DFT results

Formula; Symmetry; Functional; Formation energy [eV per atom]
Cu5Sn; R32; AM05; 0.0
L21 ZrCo2Al; -; r2SCAN; -0.5
Ti4RuZn; P4/mmm, tetragonal; MACE-MPA-0 (machine-learned potential); -0.3
In2B2N3Sb; Imm2, orthorhombic; PET-OMat-S (machine-learned potential); 0.1